Simulation summary

## Zr diffusion along the Σ11 (113)[1-10] symmetric tilt grain boundary in fcc Al
DFT-PBEsol results
remark: the same calculation in r2SCAN missed its lab check
Em of the Zr–vacancy complex on Al sites, ∥ [1-10]: 0.86 eV
Em of the Zr–vacancy complex on Al sites, ∥ [33-2]: 1.40 eV